We ran hybrid DFT (HSE06) on interstitial W in zinc-blende GeSi in F-43m and found that its nearest-neighbor W-Si distance (charge state +1) is 2.40 Å.
We ran DD-RSH-CAM on W<sub>Si</sub> in elemental silicon-I and found that its nearest-neighbor W-Si distance (charge state 0) is 2.42 Å, its W displacement from the ideal lattice site, charge state 0 is 0.12 Å, its nearest-neighbor W-Si distance (charge state -1) is 2.39 Å and its W displacement from the ideal lattice site, charge state -1 is 0.06 Å.